Within optB88-vdW//r2SCAN+rVV10, the reaction RuCp2 → C10H9Ru* + H* (by C-H scission; RuCp2 = bis(cyclopentadienyl)ruthenium) on clean (100)-oriented TiC surface (surface cell area 1.21 nm²) (remark: not checked against measurements) is found to have an annealed-surface reaction energy, separated reactants to adsorbed products of -1.28 eV.
The reaction CH3S* + H2O → MeSH + OH* at a full inhibitor layer of methanethiol (bound by MeSH → CH3S* + ½ H2; 6.3 per nm²) on bare Ru(0001) (1.57 nm² cell) was studied in RPBE//r2SCAN+rVV10 (remark: r2SCAN+rVV10 missed its lab check on layers' densities and losses), where its E(adsorbed products) − E(separated reactants) equals 1.24 eV, its ΔE, separated reactants → separated products equals 1.00 eV, its reaction energy between isolated reactants and isolated products, surface annealed equals 0.70 eV and its ΔE_des (gaseous product) equals -0.23 eV.
The reaction C3H4F3S* → C3H4F3* + S* at a full inhibitor layer of CF3C2H4SH (bound by CF3C2H4SH → C3H4SF3* + ½ H2; 6.1 per nm²) on clean Cu(111) (surface cell area 1.48 nm²) was studied in optB88-vdW//r2SCAN+rVV10 (remark: r2SCAN+rVV10 missed its lab check on layers' densities and losses; the products may lie far above their lowest places), where its ΔE_rxn to the adsorbed products equals 1.19 eV.
Within rev-vdW-DF2//r2SCAN+rVV10, the reaction Cl* + MoOCl4 → MoOCl5* (bound by one of its O in the place of that Cl) on alpha-cristobalite SiO2(101) with a surface Cl concentration of 4.9 atoms nm⁻² (surface cell area 1.63 nm²) (remark: not checked against measurements) is found to have an E(adsorbed products) − E(separated reactants) of -0.15 eV.
Within r2SCAN+rVV10, the reaction Ru(tmm)(CO)3 → C7H5O3Ru* + H* (by C-H scission; Ru(tmm)(CO)3 = tricarbonyl(trimethylenemethane)ruthenium) at a full inhibitor layer of ethanol (bound by EtOH + OH* → C2H5O* + H2O; 5.7 per nm²) on wz-CoO(0001) with 5.7 bridging OH nm⁻², as a model of the native oxide on cobalt (surface cell area 1.40 nm²) (remark: not checked against measurements; the inhibitors move aside, over an unknown barrier) is found to have an E(adsorbed products) − E(separated reactants) of 2.44 eV.
The reaction [C6H5N]H* + Mn(iPr-amd)2 → [C6H5N]Mn(iPr-amd)* + HiPr-amd (Mn(iPr-amd)2 = bis(N,N'-diisopropylacetamidinato)manganese) at a full inhibitor layer of aniline (bound by aniline → C6H6N* + ½ H2; 4.5 per nm²), less one molecule per cell, on clean (100)-oriented TiN surface (surface cell area 1.78 nm²) was studied in optB88-vdW//r2SCAN+rVV10 (remark: not checked against measurements; the separated products may be too high), where its ΔE, separated reactants → separated products equals 0.91 eV.
Within optB88-vdW//r2SCAN+rVV10, the reaction [C4H9S]* + ZrCp(NMe2)3 → NMe2* + [C4H9S]Zr(C5H5)(NMe2)2 (ZrCp(NMe2)3 = (cyclopentadienyl)tris(dimethylamido)zirconium) at a full inhibitor layer of butanethiol (bound by BuSH + OH* → C4H9S* + H2O; 3.3 per nm²), less one molecule per cell, on amorphous HfO2 with 6.7 OH per nm² (1.19 nm² cell) (remark: not checked against measurements; in the adsorbed product the ligand only bridges to the surface; one patch of a glass that a learned potential made) is found to have an E(adsorbed products) − E(separated reactants) of -0.62 eV.
Within optB88-vdW//r2SCAN+rVV10, the reaction [C6H6N]* + HfCpCl3 → Cl* + [C6H6N]Hf(C5H5)Cl2* (HfCpCl3 = trichloro(cyclopentadienyl)hafnium) at a full inhibitor layer of aniline (bound by aniline → C6H6N* + ½ H2; 2.7 per nm²) on clean W(110) (surface cell area 1.48 nm²) (remark: not checked against measurements) is found to have an E(adsorbed products) − E(separated reactants) of -0.89 eV.
The reaction Ru(EtCp)* + H2 → RuH* + EtCpH on amorphous WO3 with 4.1 OH per nm² (a model of tungsten's native oxide), carrying the product of O-H* + Ru(EtCp)(dmpd) → O-Ru(EtCp)* + Hdmpd (surface cell area 1.46 nm²) was studied in rev-vdW-DF2//r2SCAN+rVV10 (remark: not checked against measurements; a structure isn't fully relaxed; one patch of a glass that a learned potential made; the precursor's own reaction is doubtful), where its ΔE, separated reactants → separated products equals 3.57 eV and its ΔE_des (gaseous product) equals 3.52 eV.
The reaction Ru(C6H6)(chd·H)* + H2 → Ru(chd·H)(H2)* + C6H6 on amorphous MoO3 with 4.1 OH per nm² (a model of molybdenum's native oxide), carrying the product of O-H* + Ru(C6H6)(chd) → O-Ru(C6H6)(chd·H)* (surface cell area 1.46 nm²) was studied in optB88-vdW//r2SCAN+rVV10 (remark: not checked against measurements; one patch of a glass that a learned potential made; the precursor's own reaction is doubtful), where its ΔE, separated reactants → separated products equals 0.87 eV.
The reaction MoF6 → MoF4* + F* + F* at a full inhibitor layer of butanal (bound by butanal → C4H7O* + ½ H2; 5.9 per nm²) on bare Mo(110) (1.54 nm² cell) was studied in optB88-vdW//r2SCAN+rVV10 (remark: not checked against measurements; the inhibitors move aside, over an unknown barrier), where its E(adsorbed products) − E(separated reactants) equals -2.54 eV.
The reaction Ru(EtCp)2 → C14H17Ru* + H* (by C-H scission; Ru(EtCp)2 = bis(ethylcyclopentadienyl)ruthenium) at a full inhibitor layer of bis(dimethylamino)dimethylsilane (bound by SiMe2(NMe2)2 + H* → SiC4H12N* + C2H7N; 1.9 per nm²), less one molecule per cell, on disordered RuO2 layer on Ru(0001), with 3.8 OH per nm² (a model of ruthenium's native oxide) (1.57 nm² cell) was studied in rev-vdW-DF2//r2SCAN+rVV10 (remark: not checked against measurements; its electronic state is in doubt; one patch of a glass that a learned potential made), where its E(adsorbed products) − E(separated reactants) equals 0.29 eV.
The reaction O-H* + MoCl5 → O-MoCl4* + HCl on Si(100)-(2×1) surface with one OH and one H per dimer and all OH groups aligned on one side of the row (surface cell area 1.18 nm²) was studied in r2SCAN+rVV10 (remark: not checked against measurements; other bonds change too), where its E(adsorbed products) − E(separated reactants) equals -1.07 eV, its ΔE, separated reactants → separated products equals -0.75 eV and its ΔE_des (gaseous product) equals 0.33 eV.
The reaction C8H11O2Si* + H* → C6H6 + C2H6O2Si* at a full inhibitor layer of trimethoxy(phenyl)silane (bound by SiPh(OMe)3 + H* → SiC8H11O2* + CH4O; 1.8 per nm²) on amorphous Al2O3 film surface with an areal OH density of 7.2/nm² (surface cell area 1.11 nm²) was studied in rev-vdW-DF2//r2SCAN+rVV10 (remark: r2SCAN+rVV10 missed its lab check on layers' densities and losses; one patch of a glass that a learned potential made; the gaseous product is hardly bound there; the slab has a lower form), where its ΔE_rxn to the adsorbed products equals 1.34 eV.
The reaction [C2H3O2]* + MoCp2H2 → H* + [C2H3O2]MoH(C5H5)2 (MoCp2H2 = bis(cyclopentadienyl)dihydridomolybdenum) at a full inhibitor layer of acetic acid (bound by AcOH + NH2* → C2H3O2* + NH3; 4.3 per nm²), less one molecule per cell, on amorphous Si3N4 with surface densities of 4.3 NH2 and 4.3 NH per nm² (surface cell area 1.16 nm²) was studied in rev-vdW-DF2//r2SCAN+rVV10 (remark: not checked against measurements; its edge-sharing tetrahedra may be unusually reactive; one patch of a glass that a learned potential made; the slab has a lower form), where its E(adsorbed products) − E(separated reactants) equals 0.49 eV and its ΔE, separated reactants → separated products equals 1.33 eV.